Calculated properties

formula; symmetry; system; method; remark; mean outward displacement of first-shell atoms from the defect site [Å]; maximum displacement of a host atom from its unrelaxed position [Å]
Hf3Ru4Ta; P4/mmm; neutral Ta-site vacancy (V_Ta), calculated in a cell of 32 atoms; r2SCAN meta-GGA; -; 0.025; 0.139
MgSc4Ir2Cu; R-3m; neutral Ir vacancy, 32-atom cell; r2SCAN meta-GGA; -; 0.041; 0.095
Mo6Nb5Ti; Immm; neutral Ti-on-Mo antisite defect (Ti_Mo) (next to 7 Nb and 1 Ti), calculated in a cell of 24 atoms; r2SCAN meta-GGA; -; 0.040; 0.052
Sr2Au2Sb; C2/m; neutral Sb vacancy, 30-atom cell; r2SCAN meta-GGA; -; -0.103; 0.175
Hf3S2Se6Zr; -; neutral Hf-site vacancy (V_Hf) (site 1 of 3) in a sheet, calculated in a cell of 36 atoms; r2SCAN meta-GGA; doubtful: the cell, or its vacuum, may be too small for this result; 0.246; 0.969
CuGeNi2O6; R3; neutral O-site vacancy (V_O) (site 2 of 2), calculated in a cell of 40 atoms; r2SCAN meta-GGA; doubtful; 0.074; 0.225
Ba3MnO9Ti2; P-3m1; neutral Ba-site vacancy (V_Ba) (site 1 of 2), calculated in a cell of 45 atoms; r2SCAN meta-GGA; -; 0.025; 0.149
AlCu2Ti; P4mm; neutral Al-site vacancy (V_Al) (site 1 of 3), calculated in a cell of 48 atoms; r2SCAN meta-GGA; -; -0.098; 0.292
Zr5C4N; Immm; neutral N-on-C antisite (site 1 of 2), 30-atom cell; r2SCAN meta-GGA; -; 0.012; 0.019
Ga5Al3P5As3; P1; neutral Ga vacancy (site 2 of 5), 32-atom cell; r2SCAN meta-GGA; -; 0.011; 0.516
Au3In4La; P4/mmm; neutral In-site vacancy (V_In), calculated in a cell of 32 atoms; r2SCAN meta-GGA; -; 0.037; 0.126
InTi3; Fm-3m; neutral In-site vacancy (V_In), calculated in a cell of 32 atoms; r2SCAN meta-GGA; doubtful; -0.397; 0.596
C2Ga2Mo3V; P3m1; neutral C-on-Ga antisite defect (C_Ga) (next to 6 Ga and 6 Mo), calculated in a cell of 32 atoms; r2SCAN meta-GGA; -; -0.026; 0.101
MoRh9Ta2; P4/mmm; neutral Mo-site vacancy (V_Mo), calculated in a cell of 48 atoms; r2SCAN meta-GGA; -; 0.011; 0.088
AsIn4Sb3; P3m1; neutral In-site vacancy (V_In) (site 1 of 4), calculated in a cell of 32 atoms; r2SCAN meta-GGA; -; -0.176; 0.446
Fe4MnSc; F-43m; neutral Sc-on-Fe antisite defect (Sc_Fe), calculated in a cell of 24 atoms; r2SCAN meta-GGA; -; 0.093; 0.115
Cd3SeTe2; Cm; neutral Se vacancy (site 2 of 2), 36-atom cell; r2SCAN meta-GGA; -; -0.248; 0.810
Cr3HfN6Ti2; P3m1; neutral N-site vacancy (V_N) (site 2 of 6), calculated in a cell of 48 atoms; r2SCAN meta-GGA; -; -0.005; 0.052
CoIr3La2Si4; P-4m2; neutral Si-site vacancy (V_Si) (next to 2 Co, 2 Ir and 1 Si), calculated in a cell of 30 atoms; r2SCAN meta-GGA; -; 0.048; 0.117
V2ReMoS8; Pmm2; neutral Mo-on-V antisite (site 1 of 2), 24-atom cell; r2SCAN+rVV10; -; 0.046; 0.048
Au4Ba3Mg4; Immm; neutral Ba-site vacancy (V_Ba) (14-fold site), calculated in a cell of 33 atoms; r2SCAN meta-GGA; -; -0.028; 0.093
Al6InN8Sc; P3m1; neutral N-site vacancy (V_N) (site 4 of 8), calculated in a cell of 48 atoms; r2SCAN meta-GGA; -; 0.020; 0.057
Mg2O6ScTa; R3; neutral O-site vacancy (V_O) (site 2 of 2), calculated in a cell of 40 atoms; HSE06 hybrid DFT; -; -0.002; 0.067
Cd3Zn4Se7; R3; neutral Se vacancy (next to 1 Cd and 3 Zn), 28-atom cell; HSE06 hybrid DFT; -; -0.068; 0.956